First-principles data

hydroxylated monoclinic HfO2(-111), with 2.3 terminal OH and 2.3 bridging OH per nm², N atom (in C6H17HfN2O; bonded to 2 C and Hf) of the adsorbed product of the step O-Hf(NEtMe)3* + H2O → O-Hf(NEtMe)2(OH)* + HNEtMe (earlier: Hf(NEtMe)4 binds at O-H and loses NEtMe as HNEtMe), coverage 0.76 per nm² / PBEsol ΔSCF on r²SCAN+rVV10 geometries (remark: its lab check passed, but had no case like this; the product may have lower forms) / core-level N 1s binding energy (from the vacuum level of the adsorbate-free surface, calibrated to one measured line): 402.81 eV
(Gd,Ta)-codoped HfO$_{2}$ in the non-polar Pbcn phase, with Gd on 6.25% and Ta on 6.25% of cation sites, fully relaxed, single Hf$_{28}$Gd$_{2}$Ta$_{2}$O$_{64}$ SQS / r²SCAN+rVV10 (remark: not checked against measurements) / shortest edge of the pseudocubic cell: 4.933 Å / middle edge of the pseudocubic cell: 5.207 Å / longest edge of the pseudocubic cell: 5.708 Å
amorphous Ta75Si25, without spin / PBEsol on rescaled r²SCAN cells (remark: not checked against measurements; a learned potential made the glass) / density: 14.13 g/cm³
(2×1)-reconstructed Si(100) surface with each dimer atom capped by a single H, band of the symmetric C-H stretch of CH3 bonded to Si (3 modes per cell) at the reacting site after the step Si-H* + SiMe3(NMe2) → Si-SiMe3* + HNMe2, in-plane cell area of 1.2 nm² / rev-vdW-DF2 (remark: not checked against measurements; the product may have lower forms) / infrared intensity (per cell, field normal to the surface): 5.6 km/mol